Computed values

Compound & Space group & Theory & Result \\
\hline
Au2CuSn3 & P6322 & r2SCAN+D3(BJ) & volume 21 Å³/atom \\
ScAg3Al2 & P63/mmc & OFR2 & density of states within about 0.4 eV of the Fermi level 0.441 states/eV per atom \\